Within r2SCAN meta-GGA, hexagonal Lu1 Na1 O2 in P6_3/mmc (+2% strain applied along the [1-100] axis) is found to have a lattice parameter a of 3.353 Å, a unit-cell parameter c of 11.15 Å, a mass per unit volume of 7.122 g/cc, an avg. NN distance rNN of 2.303 Å, a smallest first-neighbour distance of oxygen of 2.236 Å and a longest O–neighbour distance in the first coordination sphere of 2.567 Å.
Within r²SCAN+D3(BJ), 3R-WS2 in R3m (at 2 GPa) is found to have a lattice parameter a of 3.157 Å, a unit-cell parameter c of 18.04 Å, a mass per unit volume of 7.935 g/cc, an avg. NN distance rNN of 2.399 Å, a smallest first-neighbour distance of sulfur of 2.399 Å and a longest S–neighbour distance in the first coordination sphere of 2.400 Å. In experiments on WS2 (3R, R3m) at ambient pressure, a = 3.16, c = 18.45 Å and the density is 7.73 g/cm³.
Within r2SCAN meta-GGA, monoclinic Au1 I2 In1 in C2/m (-1% strain applied along the [100] axis) is found to have a lattice parameter a of 10.54 Å, a lattice parameter b of 6.168 Å, a unit-cell parameter c of 5.868 Å, a mass per unit volume of 5.837 g/cc, an avg. NN distance rNN of 2.683 Å and a smallest first-neighbour distance of gold of 2.599 Å.
Within r2SCAN meta-GGA, hexagonal Hf3 N4 Nb1 in P-6m2 is found to have a lattice parameter a of 3.096 Å, a unit-cell parameter c of 10.95 Å, a mass per unit volume of 12.51 g/cc and an avg. NN distance rNN of 2.239 Å.